In experiments on Na2Nb4O11 (C2/c), the density is 4.82 g/cm³ (X-ray density). When monoclinic Na2Nb4O11 [#8] is calculated with r²SCAN, the ρ is 4.43 g/cm^3, the formation energy with respect to competing phases is 32 meV per atom and the cohesive energy of the solid is 6.26 eV/atom. When rhombohedral KScS2 [#166] is calculated with r²SCAN, the ρ is 2.67 g/cm^3. When Li2PtCd [F-43m] is calculated with r²SCAN, the ρ is 8.45 g/cm^3, the formation energy with respect to competing phases is -3 meV per atom, the cohesive energy of the solid is 2.96 eV/atom and the density of states at the Fermi energy is 0.29 per eV per atom. When orthorhombic SrPd2Ag3 [#44] is calculated with r²SCAN, the ρ is 8.81 g/cm^3, the formation energy with respect to competing phases is 42 meV per atom and the density of states at the Fermi energy is 0.24 per eV per atom. When hexagonal HfBr3 (hafnium tribromide) [#193] is calculated with rev-vdW-DF2, the ρ is 5.76 g/cm^3, the formation energy with respect to competing phases is 10 meV per atom and the density of states at the Fermi energy is 0.47 per eV per atom. Experimentally, ZnSnSb2 (I-42d) has a density of 5.752 g/cm³ (chalcopyrite, X-ray). When tetragonal ZnSnSb2 (zinc tin antimonide) [#122] is calculated with r²SCAN, the ρ is 5.63 g/cm^3, the formation energy with respect to competing phases is -38 meV per atom and the cohesive energy of the solid is 2.57 eV/atom. We ran r2SCAN+rVV10 on tetragonal Cd2SiTe4 [#82] and found that its ρ is 5.61 g/cm^3, its formation energy with respect to competing phases is 0 meV per atom and its cohesive energy of the solid is 2.83 eV/atom. We ran r²SCAN on filled skutterudite ThFe4P12 and found that its ρ is 5.83 g/cm^3, its formation energy with respect to competing phases is -38 meV per atom and its cohesive energy of the solid is 4.44 eV/atom. When cubic RbTlCl2 [#225] is calculated with r2SCAN+rVV10, the ρ is 5.30 g/cm^3, the formation energy with respect to competing phases is 5 meV per atom and the cohesive energy of the solid is 3.20 eV/atom. When trigonal LaMgAsI2 [#156] is calculated with r2SCAN+rVV10, the ρ is 4.94 g/cm^3, the formation energy with respect to competing phases is 64 meV per atom and the cohesive energy of the solid is 3.81 eV/atom. When Pd2SBr2 [I41/amd] is calculated with rev-vdW-DF2, the ρ is 4.62 g/cm^3. When trigonal Sr2LaN2 [#164] is calculated with optB86b-vdW, the ρ is 4.66 g/cm^3, the formation energy with respect to competing phases is 5 meV per atom and the density of states at the Fermi energy is 0.20 per eV per atom. As measured, MoNiP (P-62m) has a density of 8.26 g/cm³ (ordered Fe2P (C22) type, measured density). We ran r²SCAN on hexagonal MoNiP [#189] and found that its ρ is 8.47 g/cm^3, its formation energy with respect to competing phases is -43 meV per atom, its cohesive energy of the solid is 5.14 eV/atom and its density of states at the Fermi energy is 0.79 per eV per atom. We ran r2SCAN+rVV10 on orthorhombic PbGe2Se3 [#40] and found that its ρ is 6.44 g/cm^3, its formation energy with respect to competing phases is 46 meV per atom and its cohesive energy of the solid is 3.56 eV/atom. When PbNb2O6 (phase not stated) is measured, the density is 6.6 g/cm³ (298 K). We ran r2SCAN+rVV10 on PbNb2O6 [P-3] and found that its ρ is 6.31 g/cm^3, its formation energy with respect to competing phases is 37 meV per atom and its cohesive energy of the solid is 6.36 eV/atom. When tetragonal V3Fe5H [#123] is calculated with r²SCAN, the ρ is 7.12 g/cm^3, the formation energy with respect to competing phases is 68 meV per atom, the cohesive energy of the solid is 4.49 eV/atom and the density of states at the Fermi energy is 0.61 per eV per atom. When triclinic Na2InRhF8 [#2] is calculated with r2SCAN+rVV10, the ρ is 4.33 g/cm^3, the formation energy with respect to competing phases is 20 meV per atom and the cohesive energy of the solid is 4.06 eV/atom. We ran optB86b-vdW on hexagonal GeTaS2 [#194] and found that its ρ is 6.79 g/cm^3 and its density of states at the Fermi energy is 0.35 per eV per atom. When rhombohedral BaPtH6 [#166] is calculated with r²SCAN, the ρ is 5.88 g/cm^3, the formation energy with respect to competing phases is -59 meV per atom and the cohesive energy of the solid is 3.27 eV/atom. We ran r²SCAN on rhombohedral Co2Ni2Be3Ge [#166] and found that its ρ is 7.32 g/cm^3, its formation energy with respect to competing phases is 31 meV per atom, its cohesive energy of the solid is 4.56 eV/atom and its density of states at the Fermi energy is 0.24 per eV per atom. We ran r²SCAN on rhombohedral Li7Ba2Pd [#160] (spin-unpolarized) and found that its ρ is 2.53 g/cm^3, its cohesive energy of the solid is 2.01 eV/atom and its density of states at the Fermi energy is 0.542 per eV per atom. When tetragonal BaLa2ZnO5 [#140] is calculated with GGA-PBEsol, the ρ is 6.92 g/cm^3. We ran r²SCAN on BiScO4 [C2/c] and found that its ρ is 7.35 g/cm^3, its formation energy with respect to competing phases is 69 meV per atom and its cohesive energy of the solid is 5.04 eV/atom. We ran r2SCAN+rVV10 on monoclinic Ba3AsBr3 [#10] and found that its ρ is 4.57 g/cm^3 and its cohesive energy of the solid is 4.16 eV/atom. When orthorhombic LuRuB2 [#62] is calculated with r²SCAN, the ρ is 10.42 g/cm^3, the formation energy with respect to competing phases is -13 meV per atom, the cohesive energy of the solid is 6.46 eV/atom and the density of states at the Fermi energy is 0.58 per eV per atom. In experiments on K2TeCl6 (phase not stated), the density is 2.68 g/cm³. When monoclinic K2TeCl6 (potassium hexachlorotellurate) [#14] is calculated with r2SCAN+rVV10, the ρ is 2.72 g/cm^3, the formation energy with respect to competing phases is -60 meV per atom and the cohesive energy of the solid is 2.88 eV/atom. When TlSbF6 [R-3m] is calculated with r2SCAN+rVV10, the ρ is 5.70 g/cm^3, the formation energy with respect to competing phases is 10 meV per atom and the cohesive energy of the solid is 3.80 eV/atom. We ran r²SCAN on ScRuSi [P-62m] and found that its ρ is 6.28 g/cm^3, its formation energy with respect to competing phases is -89 meV per atom, its cohesive energy of the solid is 5.97 eV/atom and its density of states at the Fermi energy is 0.21 per eV per atom. We ran r²SCAN on monoclinic K2Ta2WO9 [#8] (spin-unpolarized) and found that its ρ is 6.93 g/cm^3 and its cohesive energy of the solid is 6.39 eV/atom. We ran r2SCAN+rVV10 on tetragonal NbICl4 [#79] and found that its ρ is 3.13 g/cm^3, its formation energy with respect to competing phases is 56 meV per atom and its cohesive energy of the solid is 3.56 eV/atom. We ran r2SCAN+rVV10 on monoclinic Ge3Se2Br2 [#8] and found that its ρ is 4.78 g/cm^3 and its cohesive energy of the solid is 3.26 eV/atom. As measured, Li2MoO4 (R-3) has a density of 3.03 g/cm³ (single crystal). We ran r2SCAN+rVV10 on orthorhombic Li2MoO4 (lithium molybdate) [#31] and found that its ρ is 3.18 g/cm^3 and its cohesive energy of the solid is 5.24 eV/atom.